Computed values

1. Mg4AuIn2 in I4/mmm: r²SCAN wavelength (dip in reflectance) 480 nm, reflectance (dip in reflectance) 73 %
2. Ag5ZnSn in P4/mmm: r²SCAN wavelength (dip in reflectance) 460 nm, reflectance (dip in reflectance) 48 %